Compound & Symmetry & System & Functional & Remark & Result \\
\hline
Cd$_{4}$Hg$_{3}$S$_{5}$Se$_{2}$ & Cm & - & optB88-vdW & - & calculated energy gap between occupied and unoccupied states 0.000 eV \\
CsK$_{4}$H$_{5}$ & C2/m & - & WC & doubtful: it includes the strain energy of another functional's geometry & ΔE$_{f}$ -0.33 eV per atom \\
SnGe11 & R3 & P substituting for Ge (site 2 of 7), 1 in 44 & MACE-MPA-0 (machine-learned potential) & - & substitution energy 0.10 eV \\
Si$_{3}$GeS$_{8}$ & P1 & - & rVV10 & - & hole effective mass (harmonic mean over directions) 1.433 m₀; Voigt–Reuss–Hill shear modulus 10.03 GPa; Hill Young's modulus E$_{H}$ 25.75 GPa; maximum zone-centre vibrational frequency of the computational cell 558.5 cm-1; mixing enthalpy with respect to P21/c SiS$_{2}$ and P21/c GeS$_{2}$ 0.867 meV atom⁻¹; ν (Hill average) 0.284 \\
TiNiAl2 & P4/mmm & (110) surface, 4.0 Å film & DFT-PBEsol & - & E$_{surf}$ 1.86 J/m^2 \\
Sr$_{9}$Sn$_{3}$O$_{2}$ & P-3m1 & - & DFT-HSE06 & - & ΔE$_{f}$ -1.22 eV per atom \\
VS & Pnma & (110) surface, 8.3 Å film & DFT-r2SCAN & - & work function Φ 4.35 eV \\
Cd2Hg2ZnTe5 & I-4m2 & - & DFT-HSE06 & - & cell volume per atom 34.0 Å3/atom \\